Calculated properties

Compound & Symmetry & Method & Remark & Result & observed \\
\hline
B1 zirconium monocarbide & - & PBEsol, Reuss's bound at 300 K & - & Reuss-averaged bulk modulus at 300 K (PBEsol) 229.8 GPa & bulk modulus = 209 GPa (ultrasonic) \\
monoclinic RbHClF & Cm, No. 8 & DFT-r2SCAN & - & maximum electromechanical coupling coefficient k_t² 4.4 %; maximum longitudinal piezoelectric constant e$_{33}$ 0.21 C/m2; maximum effective transverse piezoelectric coefficient e$_{31}$,f 0.20 C/m2; (e$_{31}$,f²/ε)_max 1.1 GPa; hydrostatic piezoelectric charge coefficient 4.6 pC/N & - \\
trigonal TlAcSnCl$_6$ & P3, No. 143 & r²SCAN+rVV10 & - & frequency of the softest optical mode at the Brillouin-zone center 21 cm-1; highest phonon frequency at Γ with the non-analytical term correction 244 cm-1; mean wavenumber of the polar vibrational modes 54 cm-1 & - \\
Ti2CCl2 & R-3m & r²SCAN+rVV10 & - & ρ 3.84 g/cm^3; decomposition energy (negative if stable) -103 meV atom⁻¹; cohesive energy of the solid 5.70 eV per atom; DOS(E$_F$) 0.31 per eV per atom & - \\
PbFCl-type strontium fluorobromide & - & r²SCAN+rVV10 & - & V/N 21.5 Å^3/atom & - \\
orthorhombic RhIrSn & Pnma, No. 62 & DFT-r2SCAN & - & calculated band-gap energy 0.00 eV & - \\
Li2MnF4 & Cmmm & r²SCAN+U & the magnetic order is undecided & net magnetization 0.71 μB per atom & - \\
rhombohedral KBi$_2$InO$_6$ & R3, No. 146 & DFT-HSE06 & - & calculated band-gap energy 1.77 eV & - \\